According to r²SCAN, the (001) surface of Fe5C2 [C2/c] (4.9 Å film) has a density of states within about 0.2 eV of the Fermi level of 0.486 states/eV per atom, a spin polarisation near the Fermi level of -34.19 % and a largest spin moment on one atom of 2.869 μB.
At the GGA-PBEsol level, the (100) facet of CeI4Sr [C2/c] (8.3 Å film) shows a density of states within about 0.2 eV of the Fermi level of 1.350 states/eV per atom, a spin polarisation near the Fermi level of 92.04 % and a largest spin moment on one atom of 1.151 μB.
According to HSE06, the (010) facet of AgPt [Pmmn] (7.1 Å film) has a density of states within about 0.2 eV of the Fermi level of 0.458 states/eV per atom.
According to EV93, the (100) facet of Ga3PtRu2 [Cmmm] (8.4 Å film) has a density of states within about 0.2 eV of the Fermi level of 0.592 states/eV per atom.
According to HSE06, the (100) facet of Ge2LaRhZn [I-4m2] (6.2 Å film) has a density of states within about 0.2 eV of the Fermi level of 0.492 states/eV per atom.
According to HSE06, LaSb2 [P4/nmm] has a density of states within about 0.2 eV of the Fermi level of 0.674 states/eV per atom.
At the LDA level, GeLa3S2 [P-3m1] shows a density of states within about 0.2 eV of the Fermi level of 0.397 states/eV per atom.
At the HSE12s level, Zr3PtCu2Al3 [P-62m] shows a density of states within about 0.2 eV of the Fermi level of 0.388 states/eV per atom.
According to HSE06, a (11-20)-oriented film of Au2Ga2SnSr (about 9 Å thick) has a density of states within about 0.2 eV of the Fermi level of 0.366 states/eV per atom.
According to HISS, the (0001) facet of CoRu2 [P-3m1] (18.9 Å film) has a density of states within about 0.2 eV of the Fermi level of 0.427 states/eV per atom, a spin polarisation near the Fermi level of -13.58 % and a largest spin moment on one atom of 2.181 μB.
According to r²SCAN, the (100) facet of NiRh2Ta [I4/mmm] (3.9 Å film) has a density of states within about 0.2 eV of the Fermi level of 0.777 states/eV per atom.
According to GGA-PBEsol, the (10-10) facet of Ag6CaLa2 [P6/mmm] (21.4 Å film) has a density of states within about 0.2 eV of the Fermi level of 0.714 states/eV per atom.
At the HSE06 level, a (101)-oriented film of IrTa (about 11 Å thick ({210} on the underlying cubic axes), with Pd for the outermost Ir) shows a density of states within about 0.2 eV of the Fermi level of 0.541 states/eV per atom.
At the mBEEF level, AgPdSc [I4mm] shows a density of states within about 0.2 eV of the Fermi level of 0.581 states/eV per atom and a mean Fermi velocity of 4.479 10⁵ m/s.
At the r2SCAN+SOC level, the (010) facet of BRu [Immm] (9.8 Å film) shows a density of states within about 0.2 eV of the Fermi level of 0.465 states/eV per atom.
According to r²SCAN, the (100) facet of AgAl [P4/mmm] (7.1 Å film) (remark: doubtful) has a density of states within about 0.2 eV of the Fermi level of 0.337 states/eV per atom.